At the LAK on r2SCAN geometries level, an O atom (bonded to 1 In, 1 Ga and 2 Zn; 2.70 Å from the defect) at an O vacancy (charge +2; the missing O was bonded to 1 In, 2 Ga and 1 Zn; nearest metals In at 2.3 Å, Ga at 2.3 Å, Ga at 2.4 Å, Zn at 2.9 Å and Ga at 3.0 Å) in amorphous In-Ga-Zn-O (In:Ga:Zn = 3:2:1) (remark: such values missed their lab check; a learned potential made the glass) shows a nuclear quadrupole coupling constant C_Q of ¹⁷O of 2.50 MHz.